First-principles data

compound  space group  system  theory  result  lab value
argentic oxide  P42/mmc  biaxial ε∥ = +0.8%, (001) plane  PET-OMAD-S (machine-learned potential)  lowest ω_opt(Γ) (< 0 if imaginary) 115.4 1/cm  -
BaSrNb2O6  Fm-3m  -  DFT (LDA)  lowest ω_opt(Γ) (< 0 if imaginary) 68.89 1/cm  -
zinc-blende gallium(III) antimonide  F-43m  biaxial ε∥ = -0.75%, (110) plane  DFT-PBEsol  lowest ω_opt(Γ) (< 0 if imaginary) 214.6 1/cm  -
ordered In0.5Ga0.5S  P63mc  -  PBE+D3(BJ)  lowest ω_opt(Γ) (< 0 if imaginary) 21.73 1/cm  -
boron monoarsenide  -  2D slab  GFN1-xTB (tight binding)  lowest ω_opt(Γ) (< 0 if imaginary) -190.1 1/cm  -
Sc2YN3  P-3m1  -  SevenNet-l3i5 (machine-learned potential)  lowest ω_opt(Γ) (< 0 if imaginary) 142.7 1/cm  -
B2NP  R3m  +2.4% [0001] uniaxial strain  PET-MAD-S 1.6 (machine-learned potential)  lowest ω_opt(Γ) (< 0 if imaginary) 313.1 1/cm  -
scandium sesquioxide  P6/mmm  at the lattice parameters of Y2O3  DFT-PBEsol  lowest ω_opt(Γ) (< 0 if imaginary) -194.6 1/cm; direction-averaged optical dielectric constant 4.229; polarization-averaged long-wavelength refractive index 2.057  unstrained Sc2O3 (Ia-3): electronic permittivity = 4 (square of refractive index); unstrained Sc2O3 (cubic, Ia-3): refractive index = 1.9943 (at 589 nm)